DFT results

Within HSE06 ΔSCF on r²SCAN+rVV10 geometries, a surface Si atom (bonded to H and 3 Si; 2.9 Å below the adsorbate-free surface's top heavy atom) beside reacted HI (split into I (on Si) and H (on Si)) on Si(100)-(2×1) with every dimer capped by one OH and one H, the OH groups aligned on one side of the row (at a coverage of 0.85/nm²) (remark: its lab check passed, but had no case like this; the surface is metastable, as it has a lower form; other products may be lower) is found to have a Si 2p3/2 binding energy (referenced to the vacuum level of the adsorbate-free surface, calibrated to one measured line) of 103.68 eV and a silicon 2p3/2 core-electron binding energy shift (ΔCEBE) from the same level in the substrate of 0.00 eV.